DFT results

- the gas-phase reaction SrCl2 → SrCl + Cl: PBE0-D3(BJ) Sr-Cl distance to the leaving ligand in the reactant 2.598 Å, total Wiberg-Mayer bond order to the leaving ligand 0.32, relaxed force constant of the bond that breaks 124 N/m, Bader charge on the leaving ligand in the reactant -0.83 e, electronic dissociation energy to unrelaxed fragments 469 kJ/mol